Simulation summary

Crystal & Space group & System & Theory & Remark & Result \\
\hline
HgGeMoBr6 & P-1 & - & r2SCAN+rVV10 & - & energy of formation -0.6 eV per atom \\
AuPO$_3$ & Pnna & - & DFT-r2SCAN & - & net moment 0.0 μB per atom \\
Ni2SnRuO6 & P21/m & - & r2SCAN+U+rVV10 & the magnetic order is undecided & largest atomic moment 1.65 μB; magnetisation 0.00 T; size of the spin polarisation at Fermi level 0.00 % \\
Sc$_3$Ge & I$\bar{4}$ & - & DFT-r2SCAN & - & largest atomic moment 0.57 μB; magnetisation 0.35 T; size of the spin polarisation at Fermi level 29 %; lead of parallel spins over the best other order 15 meV per magnetic atom \\
MgScCl$_4$ & P$\bar{3}$m1 & - & r2SCAN+rVV10 & - & volume 22 Å³ per atom \\
bismuth nickel oxide & R3 & - & DFT-HSE06 & - & calculated least direct gap 1.56 eV; density 9.14 g/cm³; energy above competing phases 135 meV/atom \\
K$_3$Mg$_2$Mn$_4$Zn$_6$P$_9$ & C2/m & - & DFT-r2SCAN & - & net moment 0.0 μB per atom \\
Cr4MnAl2 & I4/mmm & j: 0.2, double counting: fixed, bands: r2scan, kelvin: 600 & r2SCAN+DMFT at 600 K with J = 0.2 eV and a fixed double counting & - & magnetic ions' share of the states at the poorer edge of the gap by DMFT, taken as 0 if there is no gap or a wide band sets it 0.00 % \\
Hg$_3$AsS$_4$Cl & P6$_3$mc & (11$\bar{2}$3) face & r2SCAN+rVV10 & - & surface energy 0.5 J/m² \\
SrLaFeTaO$_6$ & Pc & - & r2SCAN+U & - & energy to give off O2 6.17 eV per molecule; mass that the first step gives off as O2 1.4 % \\
CaPb$_3$OSe$_3$ & P4/mmm & - & r2SCAN+rVV10 & - & energy of formation -1.0 eV per atom \\
Zn$_2$NiO$_3$ & P$\bar{3}$m1 & - & r2SCAN+U & - & net moment 0.0 μB per atom \\